At the DFT (PBEsol) level, a neutral Pt-on-Mg antisite in MgTiPtPd in F-43m (32-atom cell, from the pure elements) shows an energy of formation of 0.28 eV.